Within r2SCAN on HSE06 geometries, interstitial Cu in sapphire (Al2O3) (q = +2, S = 1/2, approximately Ci symmetry) is found to have a sum of Al atomic spin populations of 0.00 electrons, a sum of Cu atomic spin populations of 0.63 electrons and a sum of O atomic spin populations of 0.37 electrons.